Calculated properties

Pm-3m MgAg(100) on Cmcm FeAl6(001); r2SCAN+rVV10; work of separation: 2.31 J/m2; shortest interatomic distance across the interface: 2.49 angstrom; contact potential difference: -0.13 eV
rhombohedral KSmS₂(101̄4) on top of tetragonal CuBSe₂(110); r2SCAN+rVV10; work of separation: 0.41 J/m2; shortest interatomic distance across the interface: 1.82 angstrom; interface dipole potential: -1.23 eV
orthorhombic MoO₃(100) on top of tetragonal BaS₃(100); r2SCAN+rVV10; work of separation: 0.35 J/m2; shortest interatomic distance across the interface: 2.65 angstrom; interface dipole potential: 0.89 eV
hexagonal SrTa₄O₁₁(101̄2) on top of orthorhombic LaYO₃(001); r2SCAN+rVV10; work of separation: 2.13 J/m2; shortest interatomic distance across the interface: 1.85 angstrom; interface dipole potential: 1.35 eV
orthorhombic Mo₂C(101) on top of cubic HoTe(100); r2SCAN+rVV10; work of separation: 2.16 J/m2; shortest interatomic distance across the interface: 2.26 angstrom; contact potential difference: 0.74 eV
Pm-3m TiIr3(110) on Im-3m Ta(110); r2SCAN+rVV10; work of separation: 6.49 J/m2; shortest interatomic distance across the interface: 2.56 angstrom; contact potential difference: -0.20 eV
interface between In(101) and WSi₂(110); r2SCAN+rVV10; work of separation: 1.77 J/m2; work of adhesion (lesser of the work of separation and twice the metal surface energy): 1.03 J/m2; contact angle θ: 0 deg; separation between the metal and substrate slabs: 2.42 angstrom
monoclinic Bi₂O₃(010) on top of tetragonal ZnF₂(101); r2SCAN+rVV10; work of separation: 0.71 J/m2; shortest interatomic distance across the interface: 1.89 angstrom; interface dipole potential: -1.09 eV